Simulation summary

Calculations on AlNi6Zn in P4/mmm with r2SCAN yield a nearest-neighbour bond length d(Ni–Al) of 2.49 angstrom, a distance between nearest nickel atoms of 2.49 angstrom and a nearest-neighbour bond length d(Ni–Zn) of 2.49 angstrom.